Computed values

Formula	Case	Theory	Remark	Electric quadrupole coupling constant C_Q of the O-17 nucleus [MHz]	Quadrupole asymmetry parameter η
InGaZnO4 (amorphous, quench rate = 270 K/ps)	O atom (bonded to 1 In, 1 Ga and 1 Zn; 2.88 Å from the defect) at interstitial H (charge -1; as H on metal; nearest metals Ga at 1.6 Å, Ga at 2.0 Å, In at 2.6 Å, Zn at 3.5 Å and Zn at 3.5 Å)	r2SCAN meta-GGA	such values missed their lab check; a learned potential made the glass; usually not the lowest form at this charge	-5.83	0.71